| compound | system | theory | remark | magnitude of the difference between its faces' vacuum levels [eV] |
|---|---|---|---|---|
| unsupported 6-cation-layer Hf0.5Zr0.5O2 (010) slab cleaved from the centrosymmetric orthorhombic Pbcn phase | hkl relative to a 4.9 Å × 5.7 Å × 5.2 Å cell, alternating Hf and Zr cation planes, each surface covered with 1 H2O per 26 Å² cell | r2SCAN+rVV10 | not checked against measurements; it may have no barrier to the lower form; sensitive to the arrangement of H; only metastable | 0.53 |